First-principles data

| Compound | Symmetry | System | Method | Work function Φ [eV] |
|---|---|---|---|---|
| (10-10)-oriented TaNbC2 surface | R-3m | 5.5 Å slab | revPBE | 4.01 |